Simulation summary

DFT (r2SCAN) predicts that Pd2CuSn (space group Pmma) has an orbital-resolved DOS at EF for Pd 4d (eV⁻¹ per Pd atom) of 0.45, an orbital-resolved DOS at EF for Cu 3d (eV⁻¹ per Cu atom) of 0.20, an orbital-resolved DOS at EF for Sn 5s (eV⁻¹ per Sn atom) of 0.057 and an orbital-resolved DOS at EF for Sn 5p (eV⁻¹ per Sn atom) of 0.78. DFT (r2SCAN) gives Ta4Ni2N (space group Fd-3m) an orbital-resolved DOS at EF for Ta 5d (eV⁻¹ per Ta atom) of 0.65, an orbital-resolved DOS at EF for Ni 3d (eV⁻¹ per Ni atom) of 0.69 and an orbital-resolved DOS at EF for N 2p (eV⁻¹ per N atom) of 0.074. DFT (r2SCAN) predicts that NiRh5S8 (space group F-43m) has an orbital-resolved DOS at EF for Ni 3d (eV⁻¹ per Ni atom) of 0.89, an orbital-resolved DOS at EF for Rh 4d (eV⁻¹ per Rh atom) of 0.84 and an orbital-resolved DOS at EF for S 3p (eV⁻¹ per S atom) of 0.44. DFT (r2SCAN) predicts that Co9Ge4B2 (space group I-42m) has an orbital-resolved DOS at EF for Co 3d (eV⁻¹ per Co atom) of 0.54, an orbital-resolved DOS at EF for Ge 4s (eV⁻¹ per Ge atom) of 0.027, an orbital-resolved DOS at EF for Ge 4p (eV⁻¹ per Ge atom) of 0.13 and an orbital-resolved DOS at EF for B 2p (eV⁻¹ per B atom) of 0.12. DFT (r2SCAN) gives SrCaGaAl (space group Amm2) an orbital-resolved DOS at EF for Sr 4d (eV⁻¹ per Sr atom) of 0.46, an orbital-resolved DOS at EF for Ca 3d (eV⁻¹ per Ca atom) of 0.43, an orbital-resolved DOS at EF for Ga 4s (eV⁻¹ per Ga atom) of 0.014, an orbital-resolved DOS at EF for Ga 4p (eV⁻¹ per Ga atom) of 0.68 and an orbital-resolved DOS at EF for Al 3p (eV⁻¹ per Al atom) of 0.67. DFT (r2SCAN) gives Y2MgNi2 (space group Immm) an orbital-resolved DOS at EF for Y 4d (eV⁻¹ per Y atom) of 0.82 and an orbital-resolved DOS at EF for Ni 3d (eV⁻¹ per Ni atom) of 0.42. DFT (r2SCAN) predicts that Hf2Zr3Co2 (space group C2/m) has an orbital-resolved DOS at EF for Hf 5d (eV⁻¹ per Hf atom) of 1.15, an orbital-resolved DOS at EF for Zr 4d (eV⁻¹ per Zr atom) of 0.78 and an orbital-resolved DOS at EF for Co 3d (eV⁻¹ per Co atom) of 0.53. DFT (r2SCAN) gives Ca2CuGe6 (space group Amm2) an orbital-resolved DOS at EF for Ca 3d (eV⁻¹ per Ca atom) of 0.29, an orbital-resolved DOS at EF for Cu 3d (eV⁻¹ per Cu atom) of 0.090, an orbital-resolved DOS at EF for Ge 4s (eV⁻¹ per Ge atom) of 0.036 and an orbital-resolved DOS at EF for Ge 4p (eV⁻¹ per Ge atom) of 0.32. DFT (r2SCAN) gives Pd2CuAg (space group R3m) an orbital-resolved DOS at EF for Pd 4d (eV⁻¹ per Pd atom) of 0.67, an orbital-resolved DOS at EF for Cu 3d (eV⁻¹ per Cu atom) of 0.13 and an orbital-resolved DOS at EF for Ag 4d (eV⁻¹ per Ag atom) of 0.032. DFT (r2SCAN) gives YHfNi (space group P4/nmm) an orbital-resolved DOS at EF for Y 4d (eV⁻¹ per Y atom) of 1.18, an orbital-resolved DOS at EF for Hf 5d (eV⁻¹ per Hf atom) of 0.77 and an orbital-resolved DOS at EF for Ni 3d (eV⁻¹ per Ni atom) of 0.30. DFT (r2SCAN) gives PdAl4Si (space group I4_1/amd) an orbital-resolved DOS at EF for Pd 4d (eV⁻¹ per Pd atom) of 0.11, an orbital-resolved DOS at EF for Al 3p (eV⁻¹ per Al atom) of 0.16 and an orbital-resolved DOS at EF for Si 3p (eV⁻¹ per Si atom) of 0.20. DFT (r2SCAN) gives Y2Al (space group Pnma) an orbital-resolved DOS at EF for Y 4d (eV⁻¹ per Y atom) of 0.93 and an orbital-resolved DOS at EF for Al 3p (eV⁻¹ per Al atom) of 0.30.